Formula & Symmetry & Case & Functional & Remark & Result \\
\hline
trigonal Al3Pd2 & P-3m1, no. 164 & vacancy–oxygen defect pair (V_{Al}–O_{i}), Al vacancy on the 2d site & r2SCAN meta-GGA & not checked against measurements; a lower pair with a displaced host atom isn't counted; only metastable, as the same atoms are lower as a pair & formation energy relative to that of O's most stable site (extreme Pd-rich limit, where a native defect costs no energy) 1.98 eV; formation energy relative to that of O's most stable site (extreme Al-rich limit, where a native defect costs no energy) 3.31 eV; formation energy relative to that of O's most stable site (chemical potentials midway between their two extremes) 2.43 eV \\
tetragonal niobium trialuminide & I4/mmm, no. 139 & vacancy–oxygen defect pair (V_{Al}–O_{i}), empty 2b Al site, TiAl3-type (D0_22) structure & r2SCAN meta-GGA & not checked against measurements & formation energy relative to that of O's most stable site (extreme Al-rich limit, where a native defect costs no energy) 4.04 eV; formation energy relative to that of O's most stable site (extreme Nb-rich limit, where a native defect costs no energy) 0.99 eV; formation energy relative to that of O's most stable site (chemical potentials midway between their two extremes) 1.85 eV \\
monoclinic AlAu & P21/m, no. 11 & vacancy–oxygen defect pair (V_{Al}–O_{i}), aluminum vacancy on the 2e site, nearest neighbour Au at 2.59 Å, β = 92° & RPBE & not checked against measurements; a lower pair with a displaced host atom isn't counted; only metastable, as the same atoms are lower as a pair & formation energy relative to that of O's most stable site (extreme Au-rich limit, where a native defect costs no energy) 1.01 eV; formation energy relative to that of O's most stable site (extreme Al-rich limit, where a native defect costs no energy) 2.73 eV; formation energy relative to that of O's most stable site (chemical potentials midway between their two extremes) 1.87 eV \\